Calculated properties

At the r2SCAN level, an O atom (bonded to 3 In; 3.25 Å from the defect) at interstitial H (charge +1; as a hydroxyl; nearest metals Zn at 2.4 Å, Zn at 2.4 Å, In at 2.6 Å, Zn at 2.7 Å and In at 2.9 Å) in amorphous InGaZnO$_4$ generated with a cooling rate of 3 K/ps (remark: such values missed their lab check; a learned potential made the glass) shows a quadrupole coupling C_Q of ¹⁷O of 4.69 MHz and a field-gradient asymmetry η of 0.83.
At the ωB97M-V//ωB97X-D3(BJ) level, the gas-phase dissociation SiF(NHMe)⁺ → Si(NHMe)⁺ + F (remark: not checked against measurements) shows a dissociation energy at 0 K of 3.71 eV.